Task: estimate the DFT (PBEsol) result for Al4PAs2Sb (I-4) (remark: doubtful).
Answer: mean electron mass 0.28 electron masses

Task: estimate the r2SCAN meta-GGA result for substitutional Se on the Zn site in ilmenite-type zinc metasilicate (substitution level 1/8).
Answer: lattice constant a 4.783 Å, lattice constant c 13.96 Å, mean distance from the doped site to its 3 nearest neighbours 1.977 Å and change in volume per atom 2.874 %

Task: estimate the HSE06 hybrid DFT result for substitutional Sb on the Ge site (9-fold site) in Ni4Pd3Ge4 (Imm2) (substitution level 1/12).
Answer: density of states within about 0.4 eV of the Fermi level 0.278 states/eV per atom

Q: What does SevenNet-0 (machine-learned potential) give for Ga2InRh2La3 (Amm2)?
A: The transverse speed of sound in a polycrystal is 1.284 km/s and the elastic Debye temperature is 148.8 K.

Q: What does HSE03 give for the (100) surface of NiSn4 (P4/nbm) (12.5 Å film) (remark: doubtful: it includes the strain energy of another functional's geometry)?
A: The surface energy is 0.65 J/m².

Task: estimate the r2SCAN meta-GGA result for substitutional In on the Cd site (site 1 of 3) in ZnCd3Te4 (Pm) (substitution level 1/12) (remark: doubtful).
Answer: substitution energy 1.05 eV

Task: estimate the MGGAC result for a (110) film of MoTi2Mg (slab thickness of about 9 Å, indexed in the ordered cell, Mg atoms nearest the surface replaced with Ca).
Answer: calculated band gap 0.00 eV

Task: estimate the HSE06 hybrid DFT result for Mo4W5Ta (P4/mmm) (remark: doubtful: it includes the strain energy of another functional's geometry).
Answer: energy of formation -0.05 eV per atom

Task: estimate the rVV10 result for substitutional Co on the Ti site in titanium trisulfide (P21/m) (substitution level 1/8) (remark: doubtful: the moment doesn't fit the electron count, so bands are partly filled on this k-mesh).
Answer: net spin moment of the cell 0.889 μB and largest spin moment on one atom 0.412 μB

Q: What does DFT (PBEsol) give for substitutional Br on the S site (site 2 of 3) in lithium orthothiophosphate (Pmn21) (substitution level 1/16)?
A: The substitution energy is 0.41 eV.

Q: What does HSE03 give for InAg2Y5 (I4/mcm)?
A: The density of states within about 0.4 eV of the Fermi level is 1.011 states/eV per atom.

Q: What does HSE06 hybrid DFT give for neutral P on the As site in B5N3PAs (Imm2) (50-site supercell)?
A: The calculated widest gap near the Fermi level is 1.443 eV and the calculated gap between filled and empty levels is 1.443 eV.

Task: estimate the DFT-LDA result for Zn2HgCd2Se5(11-20) surface (R3m) (film 8.3 angstroms in thickness).
Answer: ionization potential 5.72 eV

Q: What does HSE06 hybrid DFT give for W2Ru5Cu (Amm2)?
A: The calculated band gap is 0.00 eV.

Q: What does r2SCAN+rVV10 give for Br substituting for S (site 4 of 4) in Pb6S4SeTe (Cm) (1 in 12)?
A: The lattice constant a is 14.94 Å, the lattice constant b is 4.234 Å, the lattice constant c is 12.93 Å, the mean distance from the doped site to its 5 nearest neighbours is 3.257 Å and the change in volume per atom is 0.836 %.

Q: What does LAK give for TlFr4Br5(110) surface (I4) (film 16.0 angstroms in thickness)?
A: The electron affinity is 1.14 eV.

Task: estimate the DFT (PBEsol) result for substitutional Cu on the Ni site in NiLi2O3 (C2/m) (substitution level 1/8).
Answer: calculated gap between filled and empty levels 0.133 eV

Q: What does DFT-LDA give for AuNi4Sc (F-43m) (remark: doubtful: it includes the strain energy of another functional's geometry)?
A: The energy of formation is -0.43 eV per atom.

Q: What does r2SCAN meta-GGA give for Ga2TeSe4 (I4/m)?
A: The elastic constant C33 is 85.35 GPa, the elastic constant C44 is 18.23 GPa, the Poisson's ratio (Hill average) is 0.137, the longitudinal speed of sound in a polycrystal is 3.132 km/s, the transverse speed of sound in a polycrystal is 2.031 km/s and the elastic Debye temperature is 221.5 K.

Task: estimate the DFT (PBEsol) result for Zr substituting for Cu in B2 PdCu (Pm-3m) (1 in 16) (remark: doubtful: the average over energy may be far from the value at the Fermi level itself, and can even change the other way).
Answer: density of states within about 0.4 eV of the Fermi level 0.519 states/eV per atom

Task: estimate the DFT-LDA result for Sn3Ir2Ti3 (P-62m).
Answer: density of states within about 0.4 eV of the Fermi level 0.754 states/eV per atom

Q: What does SevenNet-l3i5+D3(BJ) (machine-learned potential) give for La2OSe2 (Cmcm)?
A: The elastic Debye temperature is 251.8 K.

Q: What does HSEsol give for MgAs2O6(11-20) surface (P-31m) (film 4.8 angstroms in thickness)?
A: The ionization potential is 8.97 eV.

Q: What does LDA+U give for Cd substituting for Cu in delafossite YCuO2 (R-3m) (1 in 7) (remark: doubtful)?
A: The net spin moment of the cell is 0.482 μB and the largest spin moment on one atom is 0.156 μB.